Simulation summary

* Pd2GeSi [P21/m], point defect Zn(Si), 25% Zn: PBE density of states within about 0.4 eV of the Fermi level 0.247 states/eV per atom
* InGa2PSb2 [I-4m2], (1 0 0) surface plane, 8.5 Å film: PBEsol+D3(BJ) electron affinity 4.2 eV
* Nb2WCN2 [Amm2], point defect Bi(Nb) (next to 2 C and 4 N), 1 in 10: PBEsol substitution energy 6.6 eV
* carbon, point defect N(C) in a sheet, under +1.5% of biaxial strain in its plane, 12.5% N: RPBE (remark: doubtful) work function 3.6 eV
* CuGaTe2 [R-3m], (11-20) surface, 8.1 Å film: r2SCAN density of states within about 0.2 eV of the Fermi level 0.418 states/eV per atom
* LaIrSi3 [I4mm], point defect O(i)^{0}, 25-atom cell: PBEsol largest shift of a host atom 0.350 Å
* Fe2TaVO8 [Amm2]: r2SCAN (remark: doubtful) hole mass (harmonic mean over directions) 3.040 m_e
* PtNiGeSi [P21]: PBE lattice constant a 4.946 Å, lattice constant b 4.601 Å, lattice constant c 5.146 Å, density 10.21 g/cm³, mean distance to the nearest neighbour 2.425 Å, β of the conventional cell 99.96 °
* WMoC2 [Pmm2], Nb substituting for Mo, 12.5% Nb: PBE density of states within about 0.4 eV of the Fermi level 0.228 states/eV per atom
* ZnZrI6 [R3], point defect H(i)^{0}, 32-atom cell: PBE+D3(BJ) largest shift of a host atom 0.404 Å
* HfTiGe2Si2 [C2]: MACE-MPA-0 (machine-learned potential) shear modulus (Hill average) 87.81 GPa, Young's modulus (Hill average) 217.9 GPa, Poisson's ratio (Hill average) 0.241, longitudinal speed of sound in a polycrystal 5.894 km/s, transverse speed of sound in a polycrystal 3.445 km/s, elastic Debye temperature 451.4 K
* Ti3CN2 [I4/mmm]: PET-MAD-S 1.6 (machine-learned potential) formation energy -1.7 eV per atom
* RbW2O6 [Fd-3m]: PBEsol formation energy -2.2 eV per atom
* Hf4SnGeSi2O16 [P-4m2]: HSE06@PBE computed band gap 5.3 eV
* C11b molybdenum disilicide, (0 0 1) surface plane, 7.8 Å film: PBEsol density of states within about 0.2 eV of the Fermi level 0.478 states/eV per atom
* bcc Fe [Im-3m], (001) surface, 4.3 Å film: PET-OMat-S (machine-learned potential) surface energy 2.6 J/m²; vs experiment: Fe (δ, Im-3m): mean surface energy 2.08 J/m² (solid at melting point)
* ScTaFe3Pt3 [P-4m2], point defect Fe(Pt)^{0} (next to 4 Fe, 4 Pt and 4 Sc), under -1% of biaxial strain in the (001) plane, 32-atom cell: PBE density of states within about 0.4 eV of the Fermi level 0.740 states/eV per atom, spin polarisation near the Fermi level -76.51 %, net spin moment of the cell 24.64 μB, largest spin moment on one atom 2.274 μB
* Ta [Im-3m], (110) surface, 7.0 Å film: LDA work function 5.0 eV; vs experiment: work function 4.8 eV (bcc, single crystal, (110) face, thermionic emission)
* Sc3Y2N5 [I4/mmm], (1 1 0) surface plane, 7.1 Å film: PBE surface energy 1.0 J/m²
* FeB-type MnB [Pnma], (001) surface, 8.1 Å film: PBEsol surface energy 3.7 J/m²
* Ga2AlAsSb2 [Cm]: PBE+D3(BJ) computed gap between filled and empty levels 0.022 eV
* KO3Br, (11-20)-cut slab, about 12 Å thick, with S for the outermost O: PBEsol electron affinity 3.3 eV
* anti-Th3P4-type La4Bi3, point defect Mg(Bi), 8.33% Mg: PBE lattice constant a 9.891 Å, mean distance from the doped site to its 8 nearest neighbours 3.481 Å, change in volume per atom 0.131 %
* Bi4Sb4Se5STe6 [Pm]: HSE06@PBE computed band gap 0.4 eV
* CuPt-type Ga2AsSb, (11-20) surface plane, 6.2 Å film: PBE (remark: doubtful: the gap is so narrow that the bands may be crossed or inverted) computed smallest direct gap 0.397 eV; vs experiment: bulk GaAs0.5Sb0.5 (alloy, F-43m): band gap 0.81 eV
* TaWSSe3 [P3m1], point defect Nb(W), 25% Nb: PBE+D3(BJ) lattice constant a 3.342 Å, lattice constant c 12.48 Å, mean distance from the doped site to its 6 nearest neighbours 2.526 Å, change in volume per atom 0.823 %
* Al2In2GaP3As2 [Pm]: LDA (remark: doubtful: it includes the strain energy of another functional's geometry) formation energy -0.4 eV per atom
* cadmium diarsenide [I4122], point defect Se(As), 1 in 16: PBEsol computed gap between filled and empty levels 0.000 eV
* CuPt-ordered Ga2PAs [R3m], (11-20) surface plane, 6.0 Å film: PBE+D3(BJ) electron affinity 4.8 eV
* α-magnesium antimonide, point defect Ag(Mg) (6-fold site), under -1.5% of biaxial strain in the (0001) plane, 1 in 27: SCAN (remark: doubtful: the moment doesn't fit the electron count, so bands are partly filled on this k-mesh) net spin moment of the cell 0.500 μB, largest spin moment on one atom 0.047 μB
* W4TeS7, 2D slab: PET-OMat-S (machine-learned potential) energy of mixing from WTe2 and WS2 as such sheets 5.414 meV/atom
* vanadium(II) fluoride [P42/mnm], (0 0 1) surface plane, 8.2 Å film: PBE+U (remark: doubtful: it includes the strain energy of another functional's geometry) surface energy 1.1 J/m²